With TM, we obtain for Ba2ScO4 in #139 a density of electronic states g(E) within roughly 0.2 eV on either side of the Fermi level of 1.171 states/eV per atom.
With hybrid DFT (HSE06), we obtain for Fe2CoAl2Ga2 in Fmmm a density of electronic states g(E) within roughly 0.2 eV on either side of the Fermi level of 0.179 states/eV per atom.